compound, symmetry, case, method, remark, result
gaseous CoH(SiH3)2(PF3)3, -, -, ωB97X-D3(BJ), -, electric dipole magnitude 0.83 D
a-In–Ga–Zn–O with cation ratio In:Ga:Zn = 2:1:3, -, "O atom (bonded to 1 In and 3 Zn; 3.48 Å from the defect) at interstitial H (charge +1; as a hydroxyl; nearest metals Zn at 2.2 Å, Zn at 2.4 Å, Zn at 2.4 Å, Zn at 2.5 Å and Zn at 3.2 Å)", LAK on r2SCAN geometries, such values missed their lab check; a learned potential made the glass; includes a lasting rearrangement of the glass, oxygen-17 quadrupolar coupling C_Q -3.14 MHz
"H-adsorbed β-Si3N4(0001) (rearranged, initially bare, 5.3 atoms/nm²)", -, 1.50 nm² slab cell, r2SCAN+rVV10, "a rebuilt layer, which a real surface needn't reach", "q_Si from Bader analysis before modification, averaged over surface Si that will bond to 1 added H 3.06 e; Q_Bader (mean, after modification) of surface Si bonded to 1 added H 3.10 e; average backbond length to N before the modification for surface Si bound to 1 of the added H (intact backbonds only) 1.725 Å; post-modification average Si–N back-bond distance (unbroken bonds) at surface Si sites with 1 added H 1.758 Å"
reaction Mo(CH2CHCH2)Cp(CO)2* → Mo(cyclo[CCHCHCHCH])(CH2CHCH2)(CO)2* + H* on Mo(321) precovered with 10.8 H per nm², -, slab cell with a surface area of 1.67 nm², r2SCAN+rVV10//rev-vdW-DF2, "the same calculation in rev-vdW-DF2 missed its lab check on clean surfaces' barriers; the barrier may be too high, as the path starts above the reactants' lowest state; the barrier may be too low, as DFT didn't follow the whole path", E_TS − E(gas-phase reactant) -2.54 eV
clean In0.5Ga0.5As(110) surface, -, "Cl atom (in Cl5Si2; bonded to Si; one of 5 alike) of reacted Si2Cl6 (split into Cl5Si2 (on As) and Cl (on Ga)), adsorbate coverage of 0.69 per nm²", r2SCAN ΔSCF on r2SCAN+rVV10 geometries, "its lab check passed, but had no case like this; the alloy is an ordered stand-in; other products may be lower", "Cl 2p3/2 BE (vs. E_vac of the adsorbate-free surface, one-point calibration to experiment) 205.15 eV"
"hydroxylated monoclinic HfO2(-111), with 2.3 terminal OH and 2.3 bridging OH per nm²", -, "reaction O-H* + SiH(NMe2)3 → O-SiH(NMe2)2* + HNMe2 (first ligand exchange), 1.31 nm² cell", r2SCAN+rVV10, not checked against measurements; includes a rearrangement after desorption; other bonds change too; the by-product is still bonded, ΔE for desorption of the volatile product -0.11 eV
non-crystalline Ga-Zn oxide of metal composition Ga:Zn = 1:1, -, "O atom (bonded to 2 Ga and 1 Zn; 3.81 Å from the defect) at an O vacancy holding two H (charge +2; as one H on metal and a hydroxyl; the missing O was bonded to 1 Ga and 2 Zn; nearest metals Ga at 1.7 Å, Zn at 2.1 Å, Zn at 2.1 Å, Zn at 2.9 Å and Zn at 3.8 Å)", DFT-r2SCAN, "not checked against measurements; a learned potential made the glass; without the cell's charged background, about 0.2 eV higher per unit of positive charge; with the core hole its sign may differ", "O 1s binding energy shift without final-state effects, relative to the O average in the defect-free film -0.07 eV; initial-state oxygen 1s core-electron binding energy minus that of the same atom without the defect 0.09 eV"
hafnium zirconate (HfZrO4), Pc, "C-Sc pair (CO–ScHf), polar orthorhombic phase, Hf and Zr in alternate (001) planes, charge 0, spin 1/2, on the O site with 2 Hf and 1 Zr at a mean 2.11 Å, about C1 symmetry, nucleus: O with 2 Zr at 2.12 to 2.25 Å, 1 Sc at 2.14 Å and 1 Hf at 2.21 Å, 2.75 Å from the atom with the most spin", DFT-HSE06, this charge is never the stable one, ¹⁷O hyperfine coupling (A_xx + A_yy + A_zz)/3 -14.6 MHz; anisotropic ¹⁷O hyperfine coupling constant b (A∥ = a + 2b) -4.82 MHz; eQV_zz/h at the ¹⁷O nucleus -1.14 MHz; η_Q 0.82; integrated spin magnetization in the atom's Voronoi volume 0.033 electrons; s-orbital spin population in the atom's PAW sphere 0.002 electrons
F-43m phase of SiGe with V-for-Ge substitution at 6.25% of the Ge positions (doping level 1.5×10²¹ cm⁻³), -, "chemically ordered alloy, periodic neutral impurities, r2SCAN lattice of the undoped host, spin-orbit coupling neglected", DFT-r2SCAN, not checked against measurements, spin magnetic moment per dopant atom 2.33 μB; magnetic moment of the vanadium atom 2.02 μB; magnetic moment on the atoms neighboring V -0.09 μB
monoclinic ZrO2, P21/c, "Pt on Zr's site, charge +1, spin 1/2, about C1 symmetry, nucleus: Zr with 7 O at 2.04 to 2.34 Å, 2.34 Å from the atom with the most spin", DD-PBE0 on HSE06 geometries, hardly checked against measurements for such a metal; the isotropic part lacks core polarization, ⁹¹Zr dipolar hyperfine term T (A∥ = a_iso + 2T) 0.28 MHz
"antipolar Pbca phase of Hf0.5Zr0.5O2 with Al and W substituted on 6.25% and 3.12% of the cation sites, respectively", -, "zero pressure, one Zr15Hf14Al2WO64 SQS", DFT-PBEsol, not checked against measurements, energy relative to the polar orthorhombic Pca2_1 phase 1.7 meV per formula unit
bare (111)-oriented Rh, -, "band of the antisymmetric Mo-F stretch of F bonded to Mo and Rh (the higher in wavenumber of 2 such; one mode per cell) at the reacting site after the step MoF6 → MoF5* + F*, 1.0 nm² per periodic cell", rev-vdW-DF2, the product may have lower forms, mean length of the bonds involved in the stretch 1.970 Å